First-principles data

| formula | system | method | remark | initial-state In 1s binding-energy shift (relative to its element's mean in the defect-free film) [eV] | initial-state In 1s binding-energy shift (relative to the same atom without the defect) [eV] |
|---|---|---|---|---|---|
| a-InGaZnO4 (cooling rate 3 K/ps) | In atom (bonded to 6 O; 3.81 Å from the defect) at an O vacancy holding two H (charge 0; as two H on metals; the missing O was bonded to 1 In, 1 Ga and 2 Zn; nearest metals Ga at 1.9 Å, Zn at 2.2 Å, In at 2.4 Å, Zn at 2.5 Å and Ga at 3.5 Å) | r2SCAN meta-GGA | not checked against measurements; a learned potential made the glass; with the core hole its sign may differ | -0.18 | -0.43 |